First-principles data

As measured, unstrained AgCl (Fm-3m) has a smallest direct gap of 5.15 eV. Calculations on rock-salt AgCl [Fm-3m] (-1.5% biaxial strain in the (110) plane) with GFN1-xTB (tight binding) yield a theoretical smallest direct gap of 3.137 eV.

Calculations on ordered Sc₀.₂₅In₀.₇₅N [#221] (+1.2% [111] uniaxial strain) with SCAN yield a theoretical smallest direct gap of 0.732 eV.

Calculations on beta-lithium nitride [#194] (+0.75% equibiaxial strain in (101̄0)) with DFT (LDA) yield a theoretical smallest direct gap of 2.101 eV.

Calculations on SrPbZr₂O₆ [#121] (+1% [100] uniaxial strain) with PBE0@PBE yield a theoretical smallest direct gap of 5.549 eV.

Calculations on Sr₂SiCO₆ [#155] (at the lattice parameters of Ca₂SiCO₆) with HSE06@PBE yield a theoretical smallest direct gap of 5.777 eV.

With HSE06@PBE, we obtain for a 2D sheet of WSSe (uniaxially strained by +4% along a shortest lattice vector) a theoretical smallest direct gap of 1.909 eV.

Calculations on InGa₃Al₂N₆ [#8] (ε = +2% along [100], all other strain components zero) with DFT (PBEsol) yield a theoretical smallest direct gap of 1.569 eV.

With revTPSS, we obtain for ordered Sn₀.₇₅Ge₀.₂₅O [#8] a theoretical smallest direct gap of 1.550 eV.

Experimentally, SiC (cubic, F-43m) has a smallest direct gap of 6.0 eV (300 K). Calculations on wurtzite silicon carbide with RPBE yield a theoretical smallest direct gap of 3.939 eV.

Calculations on CuAu-ordered Ga₀.₅Al₀.₅As (+3% [100] uniaxial strain) with GW (G₀W₀@PBE) yield a theoretical smallest direct gap of 1.735 eV.

With GW (G₀W₀@PBE), we obtain for ordered Mg₀.₇₅Zn₀.₂₅O [#12] a theoretical smallest direct gap of 5.912 eV.

With GW (G₀W₀@PBE), we obtain for CsSbP₂O₈ [#147] (+1.6% [0001] uniaxial strain) a theoretical smallest direct gap of 6.146 eV.

When unstrained TiO2 (brookite, Pbca) is measured, the band gap is 3.2 eV (approximate). Calculations on brookite TiO2 [Pbca] (-1% uniaxial strain along [010]) with PBE+U yield a theoretical smallest direct gap of 2.656 eV.

With PBE0@PBE, we obtain for CsLiSnN₂ [#115] (+1% equibiaxial strain in (001), other strain components zero) a theoretical smallest direct gap of 2.392 eV.

Calculations on a 2D sheet of Sb₂SeTe₂ (biaxially strained in plane by -3%) with DFT (PBEsol) yield a theoretical smallest direct gap of 0.889 eV.

Calculations on ordered Si₀.₅Ge₀.₅ [#38] (+1.2% equibiaxial strain in (100)) with PBE0 yield a theoretical smallest direct gap of 1.688 eV.